DFT results

Task: estimate the r²SCAN+rVV10 result for the reaction N-H* + GaCl3 → N-GaCl2* + HCl (first ligand exchange) on GaN(10-10) passivated with one NH2 group per top-layer Ga and one H atom per top-layer N (0.99 nm² supercell).
Answer: net change over the step in the simulation cell's out-of-plane dipole (positive outwards, initial surface to final surface, any gas-phase product removed) -0.75 e Å

Task: estimate the r²SCAN+rVV10 result for the etch step CHF3(g) → CHF2 (on 1 Ge) + F (on 1 Si) (CHF3 breaking its C-F bond) on clean Si0.5Ge0.5(100) p(2×2) with asymmetric dimers (1.22 nm² surface cell) (remark: one random arrangement of the alloy).
Answer: change in surface-normal dipole per cell at the TS vs. the pre-reaction surface (outward positive) 0.25 e Å, transition-state Hirshfeld charge of the reacting silicon atom 0.10 e, transition-state Hirshfeld charge of the reacting carbon atom 0.29 e, transition-state Hirshfeld charge of the reacting fluorine atom -0.13 e and out-of-plane dipole change per cell with the reaction products still adsorbed (relative to the surface before reaction, positive outwards) -0.22 e Å

Q: What does r²SCAN+rVV10 give for the etch step *GaBr + HBr(g) → *GaBr-Br + H (on 1 Sb), where Br is shared with Ga (HBr splitting its H-Br bond; once the site has reacted with 1 HBr) on unpassivated GaSb(110) surface (1.58 nm² surface cell)?
A: The out-of-plane dipole change per cell with the reaction products still adsorbed (relative to the surface before reaction, positive outwards) is -0.05 e Å.

Q: What does r²SCAN+rVV10 give for the etch step (*Ge)SiH(OH)2 → *GeH + Si(OH)2(g) (Si(OH)2 leaving) on H-Ge(111) surface with each top Ge atom singly terminated (1.25 nm² surface cell)?
A: The change in perpendicular dipole moment per cell from the starting surface to the end of the step (positive towards the vacuum, any evolved gas removed) is 0.23 e Å.

Q: What does r²SCAN+rVV10 give for the etch step ClF3(g) → ClF2 (on 1 O) + F (on 1 Zr) (ClF3 breaking its Cl-F bond) on bare monoclinic ZrO2(-111) (1.33 nm² cell) (remark: other bonds change too)?
A: The change in surface-normal dipole per cell at the TS vs. the pre-reaction surface (outward positive) is -0.49 e Å.

Task: estimate the r²SCAN+rVV10 result for the etch step (*Si)SiF3 + H2O(g) → *SiH + SiF3(OH)(g) (H2O breaking the last Si-Si back bond; once the site has reacted with 2 F2) on F-Si(110) surface with each top Si atom singly terminated (1.25 nm² surface cell).
Answer: change in surface-normal dipole per cell at the TS vs. the pre-reaction surface (outward positive) 0.32 e Å, transition-state Hirshfeld charge of the reacting oxygen atom -0.14 e and transition-state Hirshfeld charge of the reacting hydrogen atom 0.15 e

Task: estimate the r²SCAN+rVV10 result for the reaction O-H* + ZrBr4 → O-ZrBr3* + HBr (first ligand exchange) on hydroxylated α-Al2O3(0001) (15.3 bridging OH nm⁻²) (1.37 nm² supercell).
Answer: net change over the step in the simulation cell's out-of-plane dipole (positive outwards, initial surface to final surface, any gas-phase product removed) -1.27 e Å

Q: What does r²SCAN+rVV10 give for the etch step (*O)3Si(OH) + HF(g) + NH3(g) → (*O)3SiF + H2O(g) + NH3(g) (HF replacing OH, with NH3 as the proton's relay) on α-quartz SiO2(10-10) with 7.6 vicinal silanols per nm² (1.31 nm² surface cell)?
A: The change in perpendicular dipole moment per cell from the starting surface to the end of the step (positive towards the vacuum, any evolved gas removed) is 0.00 e Å.